NiSn2 (space group Fm-3m)
functional: PET-OMat-S (machine-learned potential)
remark: without LO-TO splitting
maximum zone-center phonon frequency (no LO-TO splitting): 147 cm-1

strontium uranate (SrUO<sub>4</sub>) (space group #166)
functional: PBEsol+U
remark: without LO-TO splitting
maximum zone-center phonon frequency (no LO-TO splitting): 685 cm-1